Computed values

compound  symmetry  system  method  remark  result
adsorbed Rh monomer at a type-B step (triangular microfacet) on Pd(111)  -  -  transition-state theory on r²SCAN+rVV10 with PBEsol's prefactor  this method missed its lab check on barriers; the adatom is metastable, as it's lower once it enters or rearranges the surface; the slab's magnetism may be an artefact  k_hop,down per path (T = 25 °C) 2.0 s⁻¹; k_hop,down per path (T = 100 °C) 520 s⁻¹; k_hop,down per path (T = 250 °C) 300000 s⁻¹; k_hop,down per path (T = 400 °C) 9.9e+06 s⁻¹
Si(100)-(2×1), with one H on each dimer atom  -  band of the C-C stretch of CH3 bonded to C (the lower in wavenumber of 2 such; 2 modes per cell) at the reacting site after the step Si-H* + Ir(acac)3 → Si-Ir(acac)2* + Hacac, 1.2 nm² cell  r²SCAN+rVV10  the product may have lower forms  average length of the stretching bonds 1.499 Å; bond-parallel Cartesian force constant k∥ between the two bonded atoms 19.4 eV/Å²; relative contribution of the named vibration to the band 67 %
the gas-phase dissociative ionization e⁻ + GaCl2(hfac) → GaCl(hfac)⁺ + Cl + 2 e⁻  -  hfac: hexafluoroacetylacetonato  ωB97M-V//ωB97X-D3(BJ)  not checked against measurements  Eth (thermochemical, 0 K) 11.66 eV
IrO2  P42/mnm  B_i defect, minimum-energy position, CN = 4 (B–O), via dissociation of B2H6 into dissolved B and free H2  DFT (r2SCAN)  not checked against measurements  E_sol (no ZPE) -0.45 eV; ZPE-corrected solution energy -0.75 eV